Simulation summary

Formula & Symmetry & Method & Remark & Result \\
\hline
Hf$_{3}$Mo$_{2}$N$_{8}$W$_{3}$ & Pm & PBEsol & - & mean density of states in a window of roughly ±0.4 eV centred on E$_{F}$ 0.275 states/eV per atom \\
GeHfN$_{8}$Si$_{4}$ & Pm & LDA & doubtful: it includes the strain energy of another functional's geometry & energy of mixing ΔE$_{mix}$ (reference states: GeSi$_{2}$N$_{4}$ and HfSi$_{2}$N$_{4}$, both in space group Pm) 18.70 meV/atom \\